Computed values

According to EAM (force field), rhombohedral MoAu (R-3m, no. 166) has an energy of mixing from Mo and Au in the Im-3m structure of 286.2 meV/atom.
At the DFT (PBE) level, trigonal MoAu<sub>5</sub> (P-3m1, no. 164) (remark: doubtful: the cell and its end members may not have kept one structure) shows an energy of mixing from Mo and Au in the Im-3m structure of 268.3 meV/atom.